{"formula": "GeCrTe3", "sg": "#148", "case": "ultrathin sheet, 2 ML", "xc": "DFT-HSE06", "calculated band gap [eV]": 0.93, "measured": "bulk GeCrTe3 (R-3): band gap = 0.6 eV (indirect, approximate)"}
{"formula": "zinc-blende AlAs", "case": "(110) surface, slab thickness = 6.1 Å", "xc": "r2SCAN+rVV10", "calculated band gap [eV]": 0.56, "measured": "bulk AlAs (F-43m): band gap = 2.17 eV (298 K)"}
{"formula": "ordered Cd0.5Hg0.5S0.5Te0.5", "sg": "#160", "case": "(11-20) surface, slab thickness = 8.7 Å", "xc": "DFT-PBE", "ionization potential [eV]": 5.34}
{"formula": "Bi3SbS3Te3", "case": "ultrathin sheet", "xc": "DFT-PBE", "a-axis lattice constant [Å]": 4.189, "unit-cell edge length b [Å]": 7.268, "thickness t measured between outermost atomic centres [Å]": 7.204}